cubic Si (Fd-3m), Cr interstitial at the 90° Shockley partial dislocation, Burgers vector 1/6⟨112⟩, line along ⟨110⟩, glide plane (111), core structure: glide set, with the double-period reconstruction, one defect per 15.4 Å of line; HSE06 on r²SCAN geometries (remark: the same calculation in r2SCAN missed its lab check); defect–dislocation binding energy for q = +1, positive for attraction: 0.50 eV